Computed values

Experiment gives SnO2 (rutile, P42/mnm) a highest zone-centre phonon of 777 cm⁻¹ (single crystal, B2g mode). At the DFT-PBEsol level, SnO2 (Pnma) (remark: without LO-TO splitting) shows a highest zone-center phonon frequency of 727 cm⁻¹.
At the rVV10 level, ZrHfSe2Te2 (P-3m1) (-0.5% biaxial strain in the (0001) plane) (remark: without LO-TO splitting) shows a highest zone-center phonon frequency of 216 cm⁻¹.
Experimentally, BaO (rocksalt, Fm-3m) has a static permittivity of 34. At the DFT-r2SCAN level, B8 BaO shows a static dielectric constant of 23.
According to optB88-vdW, ZrCuSe2 (P-3m1) (on the lattice of LiZrSe2) has a theoretical band gap of 0.0 eV.